We ran HSE06 on GeSiC (#44) (+1.5% uniaxial strain along [100]) and found that its calculated E_gap is 0.46 eV.